DFT results

Neutral B on the Ni site (BNi) in ScIr₂NiB [P4/mmm] (30 atoms/cell) was studied in HISS, where its electronic DOS in a window of about ±0.4 eV centered on the Fermi energy equals 0.185 states/eV per atom.
Within GGA-PBEsol, a Sn substitutional on Ru (SnRu) in ordered RuCl₂.₅I₀.₅ [Amm2] (substitution level 1/8) is found to have an electronic DOS in a window of about ±0.4 eV centered on the Fermi energy of 0.634 states/eV per atom.